First-principles data

L12 PdCu3 in Pm-3m, -1% uniaxial strain along [111] | PBEsol | calculated VBM–CBM gap: 0.00 eV; vs expt.: unstrained PdCu3 (Fm-3m): band gap 0 eV (a metal, no gap)
Hf3Zr2N4 in C2/m, at 2.5 GPa | PBEsol | calculated VBM–CBM gap: 0.00 eV
LaSrF5 in P4/mmm | DSH | calculated VBM–CBM gap: 10.41 eV
InAlZnS2Te2 in C2 | GLLB-SC | calculated VBM–CBM gap: 1.84 eV